Calculated properties

crystal	space group	functional	average volume per atom [Å³ per atom]
TlAgSnFCl$_5$	#44	DFT (PBEsol)	28.4
Hf$_4$Ta$_4$Ga$_3$Si	#3	r2SCAN meta-GGA	17.7